Nb5Ir7 (Pmm2), V_Nb^{0} (site 1 of 3), 24-atom cell, Ir-rich | PET-MAD-S 1.6 (machine-learned potential) | E_form: 1.26 eV
W2S3Te (Cm), free-standing 2D crystal, 2 layers | rVV10 (remark: doubtful) | EA: 5.35 eV
YFe6Ga6 (Immm), neutral Fe-on-Ga antisite (site 2 of 3), 26-atom cell, from the pure elements | DFT-PBEsol | E_form: 1.10 eV
(11-20) PtPdNi2 surface (R3m), 6.7 Å film | DFT-r2SCAN | electronic DOS in a window of about ±0.2 eV centered on the Fermi energy: 0.874 states/eV per atom | spin polarization near the Fermi level: -57.30 % | maximum local spin moment: 1.050 Bohr magnetons
SnSi2Ge3 (Cc), Pb substituting for Sn, 1 in 6 | GW (G0W0 from HSE06) | theoretical largest energy gap near the Fermi level: 0.845 eV | theoretical gap between the highest occupied and lowest unoccupied levels: 0.845 eV
Ag3Cu (P4/nmm), (100) surface, 8.5 Å film | DFT-r2SCAN | E_surf: 1.19 J/m²
W7Mo5 (C2/m) | DFT-HSE06 (remark: doubtful: it includes the strain energy of another functional's geometry) | ΔE_f: 0.00 eV/atom
(10-10) In3P2As surface (P63mc), 3.6 Å film | DFT-HSE06 | theoretical min. direct gap: 2.328 eV
(001) CaMgS2 surface (Cmcm), 8.2 Å film | DFT-HSE06 | ionisation energy: 5.78 eV
NaTaOCl4, V_Na^{0} in a sheet, 28-atom cell | HSEsol | EA: 8.49 eV
In7GaP3As5 (P1), As_In^{0} (site 6 of 7), 32-atom cell | r2SCAN+D3(BJ)+SOC | theoretical gap between the highest occupied and lowest unoccupied levels: 0.085 eV
BaRh2Ge2 (I4/mmm) | DFT-HSE06 | theoretical band gap: 0.00 eV